Simulation summary

At the r2SCAN+rVV10 level, a surface Ga atom (bonded to 3 N, and to N of the adsorbate; level with the adsorbate-free surface's top heavy atom) beside intact adsorbed NH3 on clean GaN(10-10) (surface concentration Γ = 1.01 nm⁻²) shows a shortest bond length Ga-N of 1.84 Å, a longest bond length Ga-N of 1.95 Å and a bond length Ga-N (to the adsorbate) of 2.05 Å.